Computed values

r2SCAN+U shifted to the HSE06 gap gives Fe$_2$PdO$_5$ (C2/c) a computed onset above band gap of 0.19 eV, an onset of direct absorption at 10 per μm of 2.83 eV, a direct absorption at 589 nm of 1.0 per μm and an efficiency of an ideal solar cell 0.5 μm thick by direct absorption of 17.9 %.
r2SCAN+rVV10 gives C7H12O4 (P-1) an electrons per atom (filled shells, C 2p) of 2.7, a band centre from the valence band top (filled shells, C 2p) of -4.45 eV, an electrons per atom (filled shells, H 1s) of 0.6, a band centre from the valence band top (filled shells, H 1s) of -4.87 eV, an electrons per atom (filled shells, O 2p) of 4.7 and a band centre from the valence band top (filled shells, O 2p) of -3.54 eV.
DFT-r2SCAN predicts that FO3RbS (#62) has a computed band gap of 6.2 eV.
DFT-r2SCAN gives orthorhombic LaRhO$_3$ an electrons per atom (filled shells, O 2p) of 4.8 and a band centre from the valence band top (filled shells, O 2p) of -3.94 eV.
r2SCAN+U gives La$_2$CuRuO$_6$ (P$\bar{1}$) a mean Bader charge (La) of 2.15 e, a mean Bader charge (Cu) of 1.17 e, a mean Bader charge (Ru) of 1.83 e and a mean Bader charge (O) of -1.22 e.
DFT-r2SCAN predicts that Li$_2$MgPuO$_4$ (I$\bar{4}$m2) has a nearest neighbours (Mg–O) of 2.08 Å, a nearest neighbours (Pu–O) of 2.17 Å and a nearest neighbours (Li–O) of 2.21 Å.
r2SCAN+rVV10 predicts that Ba$_2$Bi$_2$Se$_5$ (P$\bar{3}$m1) has a hole mass (in the ab plane) of 0.49 m_e.
r2SCAN+SOC gives Rb$_2$Sn(OH)$_6$ (R$\bar{3}$) a valence spin splitting of 0.00 meV, a valence spin splitting coefficient α of 0.00 eV Å, a conduction spin splitting of 0.00 meV and a conduction spin splitting coefficient α of 0.00 eV Å.
r2SCAN+rVV10 predicts that WMoTe2Se2 (P3m1) has a volume of 23 Å³ per atom.
DFT-r2SCAN gives Ni$_2$RhB (Cmcm) a shear modulus of 81.6 GPa, a Young's modulus of 221 GPa, a Poisson ratio of 0.35, a density of 9.54 g/cm³, a hydrostatic bulk modulus of 252 GPa and a universal anisotropy index of 0.86.
DFT-r2SCAN gives CeIr$_5$ (P6/mmm) a computed band gap of 0.0 eV. In the lab, CeIr5 (P6/mmm) shows a band gap of 0 eV (a metal, no gap).
DFT-r2SCAN gives Np$_2$AsH$_2$Se (P$\bar{3}$m1) a plasma frequency of 1.57 eV, a rms Fermi velocity of 1.62 ×10⁵ m/s, a resistivity times mean free path of 34.4 ×10⁻¹⁶ Ω m², a lowest plasma frequency of 1.17 eV, a highest plasma frequency of 1.73 eV and a resistivity times mean free path along best axis of 28.9 ×10⁻¹⁶ Ω m².
DFT-r2SCAN gives Ba$_2$LaInO$_5$ (Cmc2$_1$) a distance to the next valence band of 0.00 eV.
DFT-r2SCAN predicts that YIrO$_4$ (P2$_1$/c) has a distance to the next valence band of its spin of 0.00 eV.
DFT-r2SCAN predicts that K$_2$PuHfS$_4$ (P2/m) has a formation energy of -1.8 eV per atom.
DFT-r2SCAN predicts that Pt$_2$Au$_3$ (R$\bar{3}$m) has an interband ε2 (0.5 eV) of 117, an interband ε2 (0.75 eV) of 78, an interband ε2 (1 eV) of 41, an interband ε2 (1.25 eV) of 28, an interband ε2 (1.5 eV) of 20 and an interband ε2 (2 eV) of 15.
DFT-r2SCAN gives HfPtAu (P4/mmm) an interband ε2 (0.5 eV) of 5.3, an interband ε2 (0.75 eV) of 5.7, an interband ε2 (1 eV) of 8.7, an interband ε2 (1.25 eV) of 14, an interband ε2 (1.5 eV) of 11 and an interband ε2 (2 eV) of 8.7.
DFT-r2SCAN predicts that PrPt2B2C (I4/mmm) (remark: metallic, and in good metals electrons carry most of the heat) has a bulk over shear modulus of 2.44, a longitudinal sound speed of 5.23 km/s, a transverse sound speed of 2.69 km/s, a mean sound speed of 3.01 km/s, a Debye temperature of 378 K and a minimum lattice thermal conductivity of 1.0 W/(m K).
DFT-r2SCAN predicts that Dy$_3$CuSiSe$_7$ (P6$_3$) (remark: 4f levels left out) has a gap slope with pressure of -59.4 meV/GPa, a computed gap slope with log volume of 3.54 eV and a hydrostatic bulk modulus of 59.5 GPa.
DFT-r2SCAN predicts that NaTl$_2$IrO$_6$ (R3) has a site moments (Ir) of 0.84 μB.
DFT-r2SCAN gives RbEu$_4$F$_{10}$ (I4/mmm) a spin polarisation of current of 100 %.
r2SCAN+rVV10 predicts that NdTeCl (P4/nmm) has an electron mass (in the ab plane) of 0.30 m_e and an electron mass (along c) of 0.81 m_e.
DFT-r2SCAN predicts that Sr2ZnAl4Si3 (P-4m2) has a mean Bader basin volume (Sr) of 19.0 Å³, a mean Bader basin volume (Zn) of 23.2 Å³, a mean Bader basin volume (Al) of 11.7 Å³ and a mean Bader basin volume (Si) of 32.6 Å³.
r2SCAN+U gives Rb$_3$Cu$_2$F$_6$ (I4/mmm) a mean Bader basin volume (Rb) of 24.2 Å³, a mean Bader basin volume (Cu) of 12.4 Å³ and a mean Bader basin volume (F) of 14.5 Å³.